Simulation summary

tetragonal Ni2ThP2 [P4/nmm, No. 129] by SevenNet-l3i5 (machine-learned potential) => elastic constant C44 66.89 GPa, Poisson's ratio (Hill average) 0.350, longitudinal speed of sound in a polycrystal 5.257 km/s, transverse speed of sound in a polycrystal 2.524 km/s, elastic Debye temperature 341.1 K
rhombohedral NbTaNa2O6 [R3, No. 146] by SevenNet-l3i5+D3(BJ) (machine-learned potential) => elastic constant C44 42.95 GPa, Poisson's ratio (Hill average) 0.304, longitudinal speed of sound in a polycrystal 5.810 km/s, transverse speed of sound in a polycrystal 3.082 km/s, elastic Debye temperature 446.9 K
tetragonal ZnPtMn2 [P4mm, No. 99] by MACE-MPA-0 (machine-learned potential) (remark: not the ground state; doubtful: it relaxed to a cell whose proportions differ from the given one's by over 8%) => elastic constant C44 101.6 GPa, Poisson's ratio (Hill average) 0.333, longitudinal speed of sound in a polycrystal 3.857 km/s, transverse speed of sound in a polycrystal 1.929 km/s, elastic Debye temperature 270.5 K
tetragonal PdFe6Mn [P4/mmm, No. 123] by MACE-MPA-0 (machine-learned potential) => elastic constant C44 115.9 GPa
rhombohedral CdSrF4 [R-3m, No. 166] by PET-MAD-S 1.6 (machine-learned potential) => elastic constant C44 38.81 GPa, Poisson's ratio (Hill average) 0.348, longitudinal speed of sound in a polycrystal 5.006 km/s, transverse speed of sound in a polycrystal 2.419 km/s, elastic Debye temperature 332.1 K
trigonal Ga3SbBi2 [P3m1, No. 156] by PET-OMAD-S (machine-learned potential) => elastic constant C44 17.07 GPa
tetragonal Al2FeLa3O9 [P4/mmm, No. 123] by PET-OMat-S (machine-learned potential) => elastic constant C44 124.1 GPa, Poisson's ratio (Hill average) 0.205, longitudinal speed of sound in a polycrystal 6.830 km/s, transverse speed of sound in a polycrystal 4.160 km/s, elastic Debye temperature 611.0 K
trigonal Al4Se3S [P3m1, No. 156] by SevenNet-l3i5+D3(BJ) (machine-learned potential) => elastic constant C44 5.19 GPa